DFT results

We ran r2SCAN on ordered Hf0.5Zr0.5Mo2O8 in C2 (biaxially strained by +1% in the (001) plane, cell otherwise fixed) and found that its optical transition energy (median) is 6.970 eV, its strain-induced change in total energy is 1.736 meV/atom and its mean biaxial stress (tension positive) is 2.538 GPa.

We ran PBEsol on Cd3GeO4 in P1 and found that its optical transition energy (median) is 4.585 eV and its hole effective mass (harmonic mean over directions) is 0.538 mₑ.

We ran WC on Sr2SH2 in P-3m1 (strained +4.5% in shear between [1-100] and [0001]) and found that its optical transition energy (median) is 6.222 eV.

We ran r2SCAN on K5H4F in R-3m and found that its optical transition energy (median) is 7.521 eV.